r²SCAN with HSE06 band edges predicts that the nitrogen self-interstitial (N<sub>i</sub>) in orthorhombic ordered Ga<sub>0.25</sub>Al<sub>0.75</sub>N (space group Pmn2<sub>1</sub>, orthorhombic) has a zero phonon line (hole capture at charge -1) of 2.58 eV, a relaxation energy (hole capture at charge -1) of 1.06 eV, an emission peak if radiative (hole capture at charge -1) of 1.52 eV and an emission width at 300 K (hole capture at charge -1) of 0.70 eV.
r²SCAN+rVV10 with HSE06 band edges gives a vacant bismuth site (VBi) in monoclinic bismuth(III) selenide (space group C2/m, monoclinic) (site 4i at 0.02 0 0.29) (remark: further charges may be stable) a transition level above valence band (+3/+1) of 0.28 eV, a transition level below conduction band (+3/+1) of 0.57 eV, a transition level above valence band (+1/-3) of 0.59 eV and a transition level below conduction band (+1/-3) of 0.25 eV.
HSE06 gives the (110) surface plane of cubic PtAsP (space group P2<sub>1</sub>3, cubic) (outermost layer As, subsurface Pt<sub>2</sub>AsP, from the bulk band edges) an ionization potential of 5.3 eV.
r2SCAN predicts that the (010) surface plane of orthorhombic DyNiGa<sub>2</sub> (space group Cmcm, orthorhombic) (outermost layer Dy, subsurface 2 Ga) has a surface energy of 1.3 J/m².